DFT results

With r²SCAN, we obtain for Bi substituting for Sn (next to 6 Ag and 6 Sn) in Pd4Ag5Sn3 in P3m1 (substituted fraction x = 1/12) (remark: doubtful) a substitution energy of 0.24 eV.
Calculations on Si substituting for C (site 1 of 3) in Ti4MoC5 in R-3m (substituted fraction x = 1/20) with r²SCAN yield a substitution energy of 3.78 eV.
With GGA-PBEsol, we obtain for Co substituting for Ni in NiRh2S4 in I41/amd (substituted fraction x = 1/4) a substitution energy of 0.11 eV.
With PET-MAD-S 1.6 (machine-learned potential), we obtain for Si substituting for Al (next to 6 Al, 3 Mo and 3 Nb) in NbMo3Al2C2 in P3m1 (1 in 8) a substitution energy of 0.15 eV.
With r2SCAN+D3(BJ), we obtain for Sn substituting for In (next to 2 As and 2 Sb) in In3Al3As4Sb2 in Cm (substituted fraction x = 1/9) (remark: doubtful: it includes the strain energy of another functional's geometry) a substitution energy of 1.01 eV.
Calculations on In substituting for Nb in fergusonite YNbO4 (substituted fraction x = 1/4) with r2SCAN+rVV10 (remark: doubtful: it includes the strain energy of another functional's geometry) yield a substitution energy of 8.90 eV.
Calculations on C substituting for O in Y3ScO in R-3m (substituted fraction x = 1/7) with MACE-MPA-0 (machine-learned potential) yield a substitution energy of 5.11 eV.
With PET-OMat-S (machine-learned potential), we obtain for Cu substituting for Zn (site 3 of 4) in Hg3Zn5Te8 in Cm (substituted fraction x = 1/10) a substitution energy of 0.79 eV.
With SOGGA, we obtain for Al substituting for In in Cu3In in C2/m (1 in 8) (remark: doubtful: it includes the strain energy of another functional's geometry) a substitution energy of -0.71 eV.
With r2SCAN+SOC, we obtain for B substituting for C (next to 3 Ta and 3 V) in Ta3V2C5 in C2/m (substituted fraction x = 1/15) (remark: doubtful: it includes the strain energy of another functional's geometry) a substitution energy of 0.23 eV.
With MS-B86bl, we obtain for S substituting for P (site 2 of 3) in In4Al2P3As3 in Pmm2 (substituted fraction x = 1/6) (remark: doubtful: it includes the strain energy of another functional's geometry) a substitution energy of 0.60 eV.
With SevenNet-0 (machine-learned potential), we obtain for substitutional Sb in Pt (substituted fraction x = 1/27) a substitution energy of -0.83 eV.